First-principles data

Formula, Symmetry, Functional, Remark, top zone-centre optical mode [cm-1]
CuGe2As3, #44, PET-OMat-S (machine-learned potential), without LO-TO splitting, 258
Na2HgSnCl6, R3, PET-OMat-S (machine-learned potential), without LO-TO splitting, 218
Mn5Ca5O13, #83, PET-OMat-S (machine-learned potential), not the ground state; without LO-TO splitting, 623
Ag2Ta3, #139, MACE-MPA-0 (machine-learned potential), without LO-TO splitting, 133